We ran PBEsol on a BaLa2Se3(10-10) slab in P-3m1, No. 164 (15.0 Å thick film) and found that its surface energy σ is 1.17 J/m².
When the (0001) surface of Mg6Ir2Rh in P-3m1 (8.4 Å film) is calculated with PET-OMAD-S (machine-learned potential), the surface energy σ is 1.13 J/m².
We ran PBEsol on the (100) surface of Ba2Sr3Pd in Immm (6.6 Å film) and found that its surface energy σ is 0.50 J/m².
When an Y2CoZn(110) slab in Fm-3m, No. 225 (7.2 Å thick film) is calculated with MACE-MPA-0 (machine-learned potential), the surface energy σ is 0.99 J/m².
We ran PBEsol on a MgRuIrGe(110) slab in F-43m, No. 216 (4.3 Å thick film) and found that its surface energy σ is 1.73 J/m².
We ran HSE06 on the (100) surface of W6Mo in I4/mmm (6.3 Å film) (remark: doubtful: it includes the strain energy of another functional's geometry) and found that its surface energy σ is 4.39 J/m².
When the (100) surface of Tl2PtCl5Br in I4mm (13.8 Å film) is calculated with LDA (remark: doubtful: it includes the strain energy of another functional's geometry), the surface energy σ is 0.16 J/m².
We ran EAM (force field) on a Ti3Fe2Al(101) slab in P4/mmm, No. 123 (11.1 Å thick film) and found that its surface energy σ is 1.61 J/m².
When an In2AlP3(010) slab in Cm, No. 8 (18.3 Å thick film) is calculated with PET-OMat-S+D3(BJ) (machine-learned potential), the surface energy σ is 0.94 J/m².
When the (010) surface of TiMo3 in P21/m (8.8 Å film) is calculated with LDA (remark: doubtful: it includes the strain energy of another functional's geometry), the surface energy σ is 3.07 J/m².
When a Zr2AlC(11-20) slab in R-3m, No. 166 (9.9 Å thick film) is calculated with HSE06 (remark: doubtful: it includes the strain energy of another functional's geometry), the surface energy σ is 2.34 J/m².
We ran PET-OMat-S (machine-learned potential) on a Ti5Ir6Zn(001) slab in Immm, No. 71 (18.5 Å thick film) and found that its surface energy σ is 2.32 J/m².
When a Ti5Ru6Al(001) slab in Immm, No. 71 (12.9 Å thick film) is calculated with PET-OMat-S (machine-learned potential), the surface energy σ is 2.63 J/m².
We ran mBEEF on a La2CoAg(010) slab in P2_1/m, No. 11 (11.1 Å thick film) (remark: doubtful: it includes the strain energy of another functional's geometry) and found that its surface energy σ is 0.71 J/m².
When a RbMgRhCl6(11-20) slab in P312, No. 149 (9.4 Å thick film) is calculated with HISS (remark: doubtful: it includes the strain energy of another functional's geometry), the surface energy σ is 0.35 J/m².
We ran HSE06 on an Y2RhSn(010) slab in P2_1/m, No. 11 (3.9 Å thick film) (remark: doubtful: it includes the strain energy of another functional's geometry) and found that its surface energy σ is 1.14 J/m².